First-principles data

Compound; Space group; Case; Functional; Remark; Result
MgSiO3 perovskite; -; Li_Mg; r²SCAN with HSE06 band edges; further charges may be stable; emission width at 300 K (electron capture at charge 0) 0.86 eV
Cu2GaAlTe4; I-4; Si on Ga's site; r²SCAN+rVV10 with HSE06 band edges; -; emission width at 300 K (hole capture at charge 0) 0.24 eV
ordered CdSe0.2S0.8; R3m; S_i; r²SCAN+rVV10 with HSE06 band edges; -; emission width at 300 K (electron capture at charge +1) 0.35 eV
BiGaTeO6; P312; Cr_Ga; r²SCAN with HSE06 band edges; further charges may be stable; emission width at 300 K (electron capture at charge +1) 0.65 eV
RbMoO3(IO3); Pna2_1; N_O, site 4a at 0.06 0.52 0.97; r²SCAN with HSE06 band edges; further charges may be stable; emission width at 300 K (electron capture at charge 0) 0.69 eV
sillimanite (Al2SiO5); Pnma; Al_Si; r²SCAN with HSE06 band edges; -; emission width at 300 K (electron capture at charge 0) 0.76 eV
SrSnO3 (strontium tin oxide); Imma; Al_Sn; r²SCAN with HSE06 band edges; "further charges may be stable; The perfect crystal gains by a distortion that a defect or a carrier set off in another calculation, so it is probably unstable at 0 K, and these numbers are for the undistorted form"; emission width at 300 K (electron capture at charge 0) 0.62 eV
leiteite ZnAs2O4; -; Al_Zn; r²SCAN+rVV10 with HSE06 band edges; -; emission width at 300 K (hole capture at charge 0) 0.72 eV